First-principles data

At the MEAM (force field) level, Cu3Au-type MnNi3 (+0.5% biaxial strain in the (111) plane) shows an energy relative to the unstrained cell of 0.563 meV/atom and a mean in-plane stress, positive in tension of 1.579 GPa.
At the PBE level, Sn2InCuP4 (space group #82) (+2.4% uniaxial strain along [001]) shows an energy relative to the unstrained cell of 2.749 meV/atom and a uniaxial stress, positive in tension of 1.559 GPa.
At the MACE-MPA-0 (machine-learned potential) level, cubic titanium disulfide (space group #227) (+0.75% biaxial strain in the (001) plane) shows an energy relative to the unstrained cell of 0.383 meV/atom and a mean in-plane stress, positive in tension of 0.396 GPa.
At the rigid-ion Morse (force field) level, BaCaTi2O6 (space group P4/mmm) (+0.5% biaxial strain in the (001) plane) shows an energy relative to the unstrained cell of 0.503 meV/atom and a mean in-plane stress, positive in tension of 1.279 GPa.